{"compound": "amorphous phase of InGaZnO4 (3 K/ps quench)", "system": "In atom (neighbours O at 2.05, 2.09, 2.18, 2.21 and 2.30 Å; nearest metal In at 3.32 Å; 5.6 Å from the defect) at an O vacancy (charge +1; the missing O was bonded to 2 In and 1 Zn; nearest metals In at 2.0 Å, In at 2.1 Å, Zn at 2.1 Å, Ga at 2.9 Å and Zn at 3.4 Å)", "method": "LAK on r2SCAN geometries", "remark": "a learned potential made the glass; this form is never the stable one in HSE06", "net s spin on the atom (in its PAW sphere) [electrons]": 0.004, "net p spin on the atom (in its PAW sphere) [electrons]": 0.003, "net d spin on the atom (in its PAW sphere) [electrons]": 0.001}